compound; theory; breaking C-N bond distance at the TS [Å]; imaginary frequency of the transition state (magnitude, rigid slab) [cm^-1]; net atomic Bader charges summed over the adsorbate in the transition state [e]; ZPVE correction to the forward barrier height [eV]
adsorbed CH2NH2 splitting into adsorbed CH2 and NH2 on the η2-CuAl(001) slab (Al/Cu-terminated, axes b < c < a); rev-vdW-DF2; 2.74; 217; -1.39; -0.21